Computed values

formula	symmetry	system	functional	volume [Å³ per atom]
Mg2ZnO3	I4/mmm	-1.6% axial strain in the [001] direction	DFT-r2SCAN	9.4
Al2B6N5P3	P3m1	-4.5% biaxial strain in the (0001) plane	DFT-PBEsol	8.6